{"compound": "indium zinc oxide (amorphous, 1 In per 2 Zn)", "system": "Zn atom (neighbours O at 1.99, 2.05, 2.06 and 2.07 Å; H at 1.82 Å; nearest metal Zn at 2.89 Å; 1.82 Å from the defect) at interstitial H (charge -1; as H on metal; nearest metals Zn at 1.8 Å, In at 2.0 Å, Zn at 2.8 Å, Zn at 3.0 Å and In at 3.0 Å)", "method": "r2SCAN meta-GGA", "remark": "not checked against measurements; a learned potential made the glass; usually not the lowest form at this charge; without the cell's charged background, about 0.2 eV higher per unit of positive charge; with the core hole its sign may differ", "initial-state Zn 1s core-level shift (CLS) from the mean Zn binding energy in the defect-free film [eV]": -0.12, "ΔEB(Zn 1s, initial state) with respect to the same site in the defect-free cell [eV]": -0.10}
{"compound": "non-crystalline InGaZnO4", "system": "Zn atom (bonded to 4 O; 2.84 Å from the defect) at an O vacancy holding one H (charge -1; as H on metal; the missing O was bonded to 1 In, 1 Ga and 1 Zn; nearest metals Zn at 1.7 Å, In at 1.9 Å, Ga at 2.3 Å, Ga at 2.6 Å and Ga at 3.1 Å)", "method": "r2SCAN meta-GGA", "remark": "not checked against measurements; a learned potential made the glass; it may ionize in a larger cell; metals trap two of the electrons, and in HSE06 such forms are almost never as stable as charge +1; without the cell's charged background, about 0.2 eV higher per unit of positive charge; with the core hole its sign may differ", "initial-state Zn 1s core-level shift (CLS) from the mean Zn binding energy in the defect-free film [eV]": -0.21, "ΔEB(Zn 1s, initial state) with respect to the same site in the defect-free cell [eV]": 0.29}
{"compound": "amorphous multicomponent oxide with In, Ga and Zn cations in a mole ratio of 2:1:3", "system": "Zn atom (bonded to 3 O; 3.77 Å from the defect) at an O vacancy holding two H (charge +2; as one H on metal and a hydroxyl; the missing O was bonded to 3 In and 1 Zn; nearest metals In at 2.1 Å, In at 2.1 Å, Zn at 2.5 Å, In at 2.6 Å and Zn at 3.2 Å)", "method": "r2SCAN meta-GGA", "remark": "not checked against measurements; a learned potential made the glass; without the cell's charged background, about 0.2 eV higher per unit of positive charge; with the core hole its sign may differ", "initial-state Zn 1s core-level shift (CLS) from the mean Zn binding energy in the defect-free film [eV]": 1.09, "ΔEB(Zn 1s, initial state) with respect to the same site in the defect-free cell [eV]": 0.10}
{"compound": "gallium zinc oxide (amorphous, 1 Ga per 5 Zn)", "system": "Zn atom (neighbours O at 1.93, 1.96, 1.99 and 2.00 Å; nearest metal Zn at 2.93 Å), quenched sample no. 4, free of defects", "method": "r2SCAN meta-GGA", "remark": "not checked against measurements; a learned potential made the glass", "initial-state Zn 1s core-level shift (CLS) from the mean Zn binding energy in the defect-free film [eV]": -0.10}
{"compound": "amorphous Ga-Zn oxide (Ga:Zn = 1:2)", "system": "Zn atom (bonded to 2 O and 2 H; to 3 O without the defect; 1.55 Å from the defect) at an O vacancy holding two H (charge 0; as two H on metals; the missing O was bonded to 4 Zn; nearest metals Zn at 1.6 Å, Zn at 1.8 Å, Zn at 2.3 Å, Zn at 2.6 Å and Zn at 3.4 Å)", "method": "r2SCAN meta-GGA", "remark": "not checked against measurements; a learned potential made the glass; with the core hole its sign may differ", "initial-state Zn 1s core-level shift (CLS) from the mean Zn binding energy in the defect-free film [eV]": 1.13, "ΔEB(Zn 1s, initial state) with respect to the same site in the defect-free cell [eV]": 0.20}